compound & space group & system & theory & volume [Å³/atom] \\
\hline
Sc$_4$S & R-3m, no. 166 & at 2 GPa & MS1 & 22.5 \\